First-principles data

monoclinic AlSc2YN4 in Pm, no. 6 / PBEsol / volumetric mass density: 4.054 g/cc / average nearest-neighbor distance: 2.026 Å / cell length a: 4.728 Å / b-axis lattice constant: 3.548 Å / c-axis lattice parameter: 6.392 Å / ∠(a, c) of the conventional cell: 90.13 °
orthorhombic Ir2MoZrSi2 in Pmc21, no. 26, pressurized to 8 GPa / revTPSS / density of states within about 0.4 eV of the Fermi energy: 0.467 states/eV per atom